Q: What does HISS give for a (10-10)-oriented MnSn surface (space group #191) (slab thickness = 12.3 Å) (remark: doubtful: it includes the strain energy of another functional's geometry)?
A: The surface energy is 0.38 J/m2.